Computed values

W4Co4B2AsP (Pm) / LDA (remark: doubtful: it includes the strain energy of another functional's geometry) / energy of mixing ΔE$_{mix}$ (reference states: W$_2$Co$_2$BP and W$_2$Co$_2$BAs, both in space group Pmn21): 2.317 meV atom⁻¹